Simulation summary

Formula; Space group; System; Method; Remark; ⁹¹Zr isotropic hyperfine coupling constant [MHz]
baddeleyite (ZrO2); -; (C_O–Ga_Zr) defect complex, charge +2, spin 1/2, on the O site with 3 Zr at a mean 2.09 Å, about C1 symmetry, nucleus: Zr with 6 O at 2.02 to 2.28 Å and 1 C at 2.68 Å, 2.68 Å from the atom with the most spin; r2SCAN on HSE06 geometries; "the isotropic part is numerically unsure by about 3 MHz; the isotropic part lacks core polarization; in a test radical the isotropic part was over 25% off the all-electron value"; -1.66
HfZrO4; Pc; (W_Hf–v_Hf) defect complex, polar orthorhombic phase, Hf and Zr in alternate (001) planes, charge -1, spin 1/2, about C1 symmetry, nucleus: Zr with 7 O at 2.03 to 2.30 Å, 4.17 Å from the atom with the most spin; r2SCAN on HSE06 geometries; "this charge is never the stable one; the isotropic part is numerically unsure by about 3 MHz; the isotropic part lacks core polarization; in a test radical the isotropic part was over 25% off the all-electron value"; -15.6